* amorphous InGaZnO4, Ga atom (bonded to 5 O; 2.54 Å from the defect) at interstitial H (charge +1; as a hydroxyl; nearest metals Zn at 2.5 Å, Ga at 2.5 Å, In at 2.6 Å, Zn at 2.6 Å and In at 2.9 Å): r2SCAN (remark: not checked against measurements; a learned potential made the glass; includes a lasting rearrangement of the glass; without the cell's charged background, about 0.2 eV higher per unit of positive charge; with the core hole its sign may differ) Ga 1s binding energy shift without final-state effects, relative to the Ga average in the defect-free film 0.15 eV, Ga 1s binding energy shift without final-state effects, relative to the same atom in the absence of the defect 0.24 eV